{"compound": "monoclinic Be2F3I", "space_group": "No. 8", "method": "r²SCAN+D3(BJ)", "electron band mass [mₑ]": 0.48}
{"compound": "orthorhombic Zr5Ir", "space_group": "No. 65", "method": "DFT (PBEsol)", "minimum optical phonon frequency ω_min at the Γ point (imaginary modes negative) [cm^-1]": 100.8}
{"compound": "tetragonal Dy2ScInO", "space_group": "No. 123", "method": "SevenNet-l3i5 (machine-learned potential)", "elastic constant C44 [GPa]": 44.48, "Poisson's ratio (Hill)": 0.343, "longitudinal sound speed in the polycrystalline material [km s⁻¹]": 4.294, "speed of sound (shear waves, polycrystal) [km s⁻¹]": 2.101, "elastic-constant Debye temperature T_D [K]": 255.5}
{"compound": "tetragonal InAl2BN4", "space_group": "No. 111", "system": "under 2.5 GPa pressure", "method": "HSE06+BSE", "refractive index at 589 nm including excitonic effects": 2.422}
{"compound": "Sc6SiGeC2", "space_group": "Fm-3m", "system": "+1.6% biaxial strain in the (001) plane, other dimensions held", "method": "DFT (PBEsol)", "remark": "without LO-TO splitting", "highest-frequency Γ mode without LO–TO splitting [cm^-1]": 591}
{"compound": "L12 TaIr3", "space_group": "No. 221", "method": "rev-vdW-DF2", "remark": "without LO-TO splitting", "highest-frequency Γ mode without LO–TO splitting [cm^-1]": 176}
{"compound": "trigonal LaPtI", "space_group": "No. 164", "system": "+0.75% (0001) biaxial strain", "method": "M06-SX", "theoretical energy gap [eV]": 1.35}
{"compound": "trigonal BePb2SSe2", "space_group": "No. 164", "method": "DFT (r2SCAN)", "volumetric mass density [g cm⁻³]": 7.300, "⟨d_NN⟩ [Å]": 2.770, "lattice constant a [Å]": 3.963, "cell parameter along the c axis [Å]": 10.26, "mean distance between the beryllium site and the 6 closest atoms [Å]": 2.613}
{"compound": "Mg2Si", "space_group": "Fm-3m", "method": "DFT (PBEsol)", "remark": "doubtful: the gap is so narrow that the bands may be crossed or inverted", "theoretical energy gap [eV]": 0.11, "experiment": "band gap = 0.77 eV (antifluorite, 0 K, indirect)"}
{"compound": "GdTeSe2O", "space_group": "P4/nmm", "method": "SevenNet-l3i5 (machine-learned potential)", "minimum optical phonon frequency ω_min at the Γ point (imaginary modes negative) [cm^-1]": 28.82}
{"compound": "W2IrRh", "space_group": "P4/mmm", "method": "PET-OMat-S (machine-learned potential)", "Hill-averaged shear modulus G_H [GPa]": 163.5, "aggregate Young's modulus Y (VRH) [GPa]": 416.5, "elastic constant C11 [GPa]": 616.1, "elastic constant C12 [GPa]": 95.51, "elastic constant C13 [GPa]": 207.2, "elastic constant C33 [GPa]": 509.1}
{"compound": "monoclinic CdMg3S2Te2", "space_group": "No. 6", "method": "hybrid DFT (HSE06)", "theoretical energy gap [eV]": 1.86}
{"compound": "orthorhombic LaAgO3", "space_group": "No. 40", "method": "DD-RSH-CAM", "theoretical energy gap [eV]": 3.59}
{"compound": "trigonal Ta2C", "space_group": "No. 162", "method": "TM", "theoretical energy gap [eV]": 0.00, "experiment": "Ta2C (hexagonal L'3 type, P63/mmc): band gap = 0 eV (a metal, no gap)"}
{"compound": "monoclinic Ba2La2TeS3", "space_group": "No. 8", "method": "PET-OMAD-S (machine-learned potential)", "speed of sound (shear waves, polycrystal) [km s⁻¹]": 2.143, "elastic-constant Debye temperature T_D [K]": 230.7}
{"compound": "cubic LuPd4In", "space_group": "No. 216", "system": "at the lattice parameters of LuCu4In", "method": "DFT (r2SCAN)", "minimum optical phonon frequency ω_min at the Γ point (imaginary modes negative) [cm^-1]": -79.13}